- rocksalt scandium monobismuthide: PBEsol + Boltzmann transport with electron-phonon scattering (remark: the same calculation in r2SCAN missed its lab check; without dispersion, so weakly bound layers or chains may lie too far apart) phonon contribution to the electrical resistivity at 295 K 17.6 μΩ-cm, phonon-limited electron mean free path at 295 K, calculated as ρλ divided by the phonon-limited resistivity 22.3 nm
- C-substituted Nb(110) (one host atom replaced in the top layer), C moves off-site on relaxation: RPBE on rescaled rev-vdW-DF2 geometries (remark: the same calculation in rev-vdW-DF2 missed its lab check on pure metals) formation energy of substitutional C at the Nb site with respect to CH<sub>4</sub>(g) − 2 H<sub>2</sub>(g) and Nb(s) 1.72 eV, energy of the impurity at this site relative to the same kind of site 4.6 Å deep (negative means more stable here) -1.50 eV
- amorphous In-Zn oxide (In:Zn = 1:2), O atom (bonded to 4 Zn; to 2 In and 3 Zn without the defect; 3.81 Å from the defect) at an O vacancy (charge +2; the missing O was bonded to 4 In; nearest metals In at 2.1 Å, In at 2.2 Å, In at 2.4 Å, In at 2.8 Å and Zn at 3.0 Å): HSE06 on r2SCAN geometries (remark: such values missed their lab check; a learned potential made the glass; includes a lasting rearrangement of the glass; the sign means little, as η is near 1) ¹⁷O C_Q -2.58 MHz
- L12 TaRh<sub>3</sub> (space group Pm-3m): r2SCAN + Boltzmann transport (remark: this method missed its lab check) phonon contribution to the electrical resistivity at 295 K 8.28 μΩ-cm, phonon contribution to the electrical resistivity at 373 K 10.7 μΩ-cm, phonon contribution to the electrical resistivity at 673 K 20.1 μΩ-cm